Calculated properties

DFT-r2SCAN run on Ag4AlSn (P4/mmm) finished: width of hyperbolic range = 0.00 eV, mean interband ε2 from 800 to 2500 nm = 54
DFT-r2SCAN run on Ca2SiZn5 (Cmcm) finished: width of hyperbolic range = 0.00 eV, mean interband ε2 from 800 to 2500 nm = 43
DFT-r2SCAN run on La2RuGa (P21/m) finished: width of hyperbolic range = 0.00 eV, mean interband ε2 from 800 to 2500 nm = 47
DFT-r2SCAN run on Mo2V (Cmcm) finished: width of hyperbolic range = 0.00 eV, mean interband ε2 from 800 to 2500 nm = 50
DFT-r2SCAN run on LaTlZn (P63/mmc) finished: width of hyperbolic range = 0.00 eV, mean interband ε2 from 800 to 2500 nm = 37
DFT-r2SCAN run on AlCa8Zn2 (Immm) finished: width of hyperbolic range = 0.00 eV, mean interband ε2 from 800 to 2500 nm = 36
DFT-r2SCAN run on CoRh3 (P-6m2) finished: width of hyperbolic range = 0.00 eV, mean interband ε2 from 800 to 2500 nm = 84
DFT-r2SCAN run on AlCa3Ni3 (Cmcm) finished: width of hyperbolic range = 0.00 eV, mean interband ε2 from 800 to 2500 nm = 31
DFT-r2SCAN run on ScZr2Cu (I4/mmm) finished: width of hyperbolic range = 0.00 eV, mean interband ε2 from 800 to 2500 nm = 52
DFT-r2SCAN run on Al2Pd7Sr3 (R-3m) finished: width of hyperbolic range = 0.00 eV, mean interband ε2 from 800 to 2500 nm = 37
DFT-r2SCAN run on CaGe2Rh (Cmcm) finished: width of hyperbolic range = 0.00 eV, mean interband ε2 from 800 to 2500 nm = 27
DFT-r2SCAN run on La2PPt3 (Fmmm) finished: width of hyperbolic range = 0.00 eV, mean interband ε2 from 800 to 2500 nm = 38